At the ωB97X-D3(BJ) level, the gas-phase ligand exchange Sn(CH3)Cl + Al(CH3)3 → Sn(CH3)2 + Al(CH3)2Cl shows a Sn-C distance (new bond in the first product) of 2.17 Å, a Sn-C Mayer bond order (new bond in the first product) of 1.02, a Hirshfeld charge on the Sn in the first product of 0.34 e, a Al-Cl distance (new bond in the second product) of 2.11 Å, a Al-Cl Mayer bond order (new bond in the second product) of 1.14 and a Hirshfeld charge on the Al in the second product of 0.58 e.